DFT results

Calculations on tetragonal AsGeRu₂Sr (I4mm, no. 107) (biaxial ε∥ = +2%, (001) plane) with PET-OMat-S (machine-learned potential) yield a lowest optical phonon frequency at Γ (imaginary shown as negative) of 101.5 cm^-1.

Calculations on orthorhombic Ba₂Cd₂In (Immm, no. 71) with DFT-PBEsol yield a heat of formation of -0.35 eV/atom.

With DFT-PBEsol, we obtain for Hf2WSe2Te4 (P3m1) (remark: doubtful: it includes the strain energy of another functional's geometry) a heat of formation of -0.65 eV/atom.

Calculations on Ta3Nb4 (I4/mmm) (-2.4% biaxial strain in the (001) plane) with DFT-r2SCAN (remark: without LO-TO splitting) yield a top zone-centre optical mode of 209 cm^-1.

Calculations on rhombohedral BaMgTe₂ (R3m, no. 160) with DFT-r2SCAN (remark: without LO-TO splitting) yield a top zone-centre optical mode of 219 cm^-1.

With WC, we obtain for rhombohedral AsCa₂Ni₃ (R3̄m, no. 166) a N(E) within ~0.2 eV of EF of 0.565 states/eV per atom.

Calculations on orthorhombic CoNiTa (Imma, no. 74) with DFT-r2SCAN yield a N(E) within ~0.4 eV of EF of 1.097 states/eV per atom and a maximum phonon frequency at Γ (simulation cell) of 401.1 cm^-1.

Calculations on rhombohedral ordered Mg₀.₈Zn₀.₂O (R3̄m, no. 166) with r2SCAN50 yield a calculated smallest direct gap of 8.937 eV.

Calculations on orthorhombic V₅W₃ (Cmmm, no. 65) with DFT-PBEsol yield a N(E) within ~0.2 eV of EF of 1.097 states/eV per atom.

Calculations on tetragonal GaMgZr₂ (P4/mmm, no. 123) with DFT-r2SCAN yield an average volume per atom of 20.0 Å3/atom.

Calculations on trigonal GeSc₂ (P3̄m1, no. 164) with DFT (LDA) yield an elastic stiffness coefficient c44 of 11.47 GPa.

Calculations on tetragonal Li₃SbSe₄ (I4̄2m, no. 121) with DFT-r2SCAN (remark: without LO-TO splitting) yield a top zone-centre optical mode of 355 cm^-1.